DFT (PBEsol) predicts that MnFeGa$_2$ (P4/mmm, No. 123) has a volumetric mass density of 8.309 g/cc, an average nearest-neighbor distance ⟨d$_{NN}$⟩ of 2.581 Å, a lattice parameter a of 2.651 Å, a lattice parameter c of 7.119 Å and an average nearest-neighbor distance at the 8-coordinate Fe site of 2.578 Å.

DFT-LDA gives GdLaO3 (P3m1) a volumetric mass density of 7.871 g/cc, an average nearest-neighbor distance ⟨d$_{NN}$⟩ of 2.316 Å, a lattice parameter a of 3.787 Å, a lattice parameter c of 5.845 Å and an average nearest-neighbor distance at the 4-coordinate La site of 2.362 Å.

DFT (PBE) gives SnSi$_3$O$_8$ (C2, No. 5) a volumetric mass density of 2.796 g/cc, an average nearest-neighbor distance ⟨d$_{NN}$⟩ of 1.657 Å, a lattice parameter a of 7.332 Å, a b of 7.303 Å, a lattice parameter c of 7.342 Å and a β angle of the conventional unit cell of 90.44 °.

DFT (PBE) predicts that Ba4PbZr5O15 (Cmmm) has a volumetric mass density of 6.423 g/cc, an average nearest-neighbor distance ⟨d$_{NN}$⟩ of 2.281 Å, a lattice parameter a of 5.967 Å, a b of 29.82 Å, a lattice parameter c of 4.220 Å and an average nearest-neighbor distance at the 12-coordinate Pb site of 2.982 Å.

rev-vdW-DF2 predicts that SnCd$_4$S$_4$Se (R3m, No. 160) has a volumetric mass density of 5.984 g/cc, an average nearest-neighbor distance ⟨d$_{NN}$⟩ of 2.756 Å, a lattice parameter a of 3.933 Å and a lattice parameter c of 48.20 Å.

DFT (PBE) gives AgAuBi$_2$ (Immm, No. 71) a volumetric mass density of 11.29 g/cc, an average nearest-neighbor distance ⟨d$_{NN}$⟩ of 2.908 Å, a lattice parameter a of 3.672 Å, a b of 4.410 Å, a lattice parameter c of 13.13 Å and an average nearest-neighbor distance at the 4-coordinate Au site of 2.869 Å.

DFT (PBEsol) predicts that CuAu-I GaAlAs$_2$ has a volumetric mass density of 4.483 g/cc, an average nearest-neighbor distance ⟨d$_{NN}$⟩ of 2.457 Å, a lattice parameter a of 4.015 Å, a lattice parameter c of 5.666 Å and an average nearest-neighbor distance at the 4-coordinate As site of 2.457 Å.

r2SCAN meta-GGA gives Sn$_6$SSe$_3$Te$_2$ (C2/m, No. 12) a volumetric mass density of 6.008 g/cc, an average nearest-neighbor distance ⟨d$_{NN}$⟩ of 2.992 Å, a lattice parameter a of 18.85 Å, a b of 4.320 Å, a lattice parameter c of 8.635 Å and a β angle of the conventional unit cell of 103.6 °.